VNi3Se4 in P-42m, -1% biaxial strain in the (001) plane by WC -> density of states N(E) averaged over approximately EF ± 0.2 eV 1.021 states/eV per atom